We ran r2SCAN ΔSCF on r2SCAN+rVV10 geometries on a Ta atom (in Cl4Ta; bonded to 4 Cl, and to O of the surface) of the adsorbed product of the step O-H* + TaCl5 → O-TaCl4* + HCl on hydroxylated hexagonal La2O3(0001), with 10.0 OH per nm² (coverage 0.83 per nm²) (remark: its lab check passed, but had no case like this; one of several forms of this termination; the surface is metastable, as it has a lower form; its calibration, in a metal, may not carry over; the product may have lower forms; a little less sure, as it converged slowly; less sure for a transition metal in a compound) and found that its EB(Ta 4f7/2) (adsorbate-free surface E_vac = 0, calibrated to one experimental line) is 31.07 eV. When a Ta atom (in C6H19N3OTa; bonded to 3 N and O, and to 2 O of the surface) of the adsorbed product of the step O-Ta(NMe2)4* + H2O → O-Ta(NMe2)3(OH)* + HNMe2 (earlier: Ta(NMe2)5 binds at O-H and loses NMe2 as HNMe2) on amorphous Ta2O5 with 4.7 OH per nm² (coverage 0.79 per nm²) is calculated with HSE06 ΔSCF on r2SCAN+rVV10 geometries (remark: its lab check passed, but had no case like this; one small patch, and a learned potential made the glass; the surface is metastable, as it has a lower form; its calibration, in a metal, may not carry over; the product may have lower forms; less sure for a transition metal in a compound), the EB(Ta 4f7/2) (adsorbate-free surface E_vac = 0, calibrated to one experimental line) is 29.82 eV. When a Ta atom (in C12H29N3Ta; bonded to 3 N, and to 2 O of the surface) of the adsorbed product of the step O-H* + Ta(NtBu)(NEt2)3 → O-Ta(NtBu)(NEt2)2* + HNEt2 on a-InGaZnO4 (6.9 OH/nm²) (0.86 nm⁻² coverage) is calculated with HSE06 ΔSCF on r2SCAN+rVV10 geometries (remark: its lab check passed, but had no case like this; one small patch, and a learned potential made the glass; the surface is metastable, as it has a lower form; its calibration, in a metal, may not carry over; the product may have lower forms; less sure for a transition metal in a compound), the EB(Ta 4f7/2) (adsorbate-free surface E_vac = 0, calibrated to one experimental line) is 28.90 eV. When a surface Ta atom (bonded to 10 Ta, and to 3 C and N of the adsorbate; 0.1 Å above the adsorbate-free surface's top heavy atom) beside intact adsorbed pyridine on bare Ta(110) surface (0.81 nm⁻² coverage) is calculated with r2SCAN ΔSCF on r2SCAN+rVV10 geometries (remark: its lab check passed, but had no case like this), the EB(Ta 4f7/2) (EF = 0, calibrated to one experimental line) is 22.17 eV, the Ta 4f7/2 chemical shift referenced to the substrate's own Ta 4f7/2 line is 0.60 eV, the initial-state component of the Ta 4f7/2 binding energy shift with respect to the substrate line is 0.56 eV and the final-state relaxation term in BE(Ta 4f7/2) − BE(substrate Ta 4f7/2) is 0.04 eV. When a Ta atom (bonded to 5 Br, and to O of the surface) of intact adsorbed TaBr5 on (101) face of alpha-cristobalite SiO2 carrying 4.9 hydroxyls per square nanometre as single silanols (0.61 nm⁻² coverage) is calculated with HSE06 ΔSCF on r2SCAN+rVV10 geometries (remark: its lab check passed, but had no case like this; its calibration, in a metal, may not carry over; less sure for a transition metal in a compound), the EB(Ta 4f7/2) (adsorbate-free surface E_vac = 0, calibrated to one experimental line) is 32.34 eV. We ran r2SCAN ΔSCF on r2SCAN+rVV10 geometries on a Ta atom (in Cl4Ta; bonded to 4 Cl, and to O and F of the surface) of reacted TaCl5 (split into Cl4Ta (on F, O and Zn) and Cl (on Zn)) on fluorinated wurtzite ZnO(10-10) with 11.9 F per nm² (0.75 nm⁻² coverage) (remark: its lab check passed, but had no case like this; the surface is metastable, as it has a lower form; its calibration, in a metal, may not carry over; other products may be lower; less sure, as electrons probably drifted into a level that the hole pulls down; functionals disagree widely; less sure for a transition metal in a compound) and found that its EB(Ta 4f7/2) (adsorbate-free surface E_vac = 0, calibrated to one experimental line) is 33.83 eV. When a surface Ta atom (bonded to 5 N, and to Mo of the adsorbate; 0.5 Å below the adsorbate-free surface's top heavy atom) beside the adsorbed product of the step MoO2Cl2 → MoO2Cl* + Cl* on clean c-TaN(100) with a distorted structure (0.65 nm⁻² coverage) is calculated with RPBE ΔSCF on r2SCAN+rVV10 geometries (remark: its lab check passed, but had no case like this; the thin slab distorts; the surface is metastable, as it has a lower form; the program warned about the relaxation's electronic state; the slab is probably too thin, so it may be 0.4 eV off; its calibration, in a metal, may not carry over; the product may have lower forms), the EB(Ta 4f7/2) (EF = 0, calibrated to one experimental line) is 23.36 eV.